First-principles data

Q: What does DFT-PBEsol give for PtNi3Si4 (Pm) (+1% biaxial strain in the (001) plane)?
A: The density of states within about 0.2 eV of the Fermi energy is 0.260 states/eV per atom, the ΔE vs. the undeformed cell is 2.263 meV/atom and the mean in-plane stress σ∥ (positive = tensile) is 2.952 GPa.

Q: What does MS2 give for Ba2AlTaSe6 (P4/mmm)?
A: The density of states within about 0.2 eV of the Fermi energy is 0.183 states/eV per atom.

Task: estimate the MS2 result for L12-ordered CuPt3 (+3.6% shear strain between [110] and [001]).
Answer: density of states within about 0.2 eV of the Fermi energy 0.756 states/eV per atom, mean magnitude of the group velocity on the Fermi surface 4.165 10⁵ m/s, ΔE vs. the undeformed cell 7.495 meV/atom and shearing stress 4.332 GPa

Task: estimate the PW91 result for δ-hafnium(III) nitride.
Answer: density of states within about 0.2 eV of the Fermi energy 0.312 states/eV per atom and mean magnitude of the group velocity on the Fermi surface 10.67 10⁵ m/s

Task: estimate the DFT-PBEsol result for Ti2IrPtSi4 (Pm).
Answer: density of states within about 0.2 eV of the Fermi energy 0.449 states/eV per atom

Q: What does DFT (LDA) give for FeCoB2 (P2_1/m) (+3% uniaxial strain along [100])?
A: The density of states within about 0.2 eV of the Fermi energy is 0.626 states/eV per atom, the spin polarisation in the vicinity of the Fermi level is -68.24 % and the largest local spin magnetic moment μ_spin is 1.222 Bohr magnetons.

Q: What does DFT (LDA) give for HgGaSeTe (P-6m2) (remark: doubtful)?
A: The density of states within about 0.2 eV of the Fermi energy is 0.038 states/eV per atom.

Task: estimate the PW91 result for Pd3Cu3Sn2 (R3m).
Answer: density of states within about 0.2 eV of the Fermi energy 0.342 states/eV per atom

Q: What does TPSS give for Sb2GaP3 (P-6m2)?
A: The density of states within about 0.2 eV of the Fermi energy is 0.364 states/eV per atom.

Q: What does DFT (LDA) give for TiBi2AlO6 (R-3) (+2.4% biaxial strain in the (0001) plane, other dimensions held)?
A: The density of states within about 0.2 eV of the Fermi energy is 0.290 states/eV per atom.

Q: What does DFT-r2SCAN give for Fe2BSb (P21)?
A: The density of states within about 0.2 eV of the Fermi energy is 0.434 states/eV per atom, the spin polarisation in the vicinity of the Fermi level is -43.47 % and the largest local spin magnetic moment μ_spin is 2.636 Bohr magnetons.

Task: estimate the DFT (LDA) result for NbWS2Se2 (P3m1) (+2% biaxial strain in the (0001) plane).
Answer: density of states within about 0.2 eV of the Fermi energy 0.488 states/eV per atom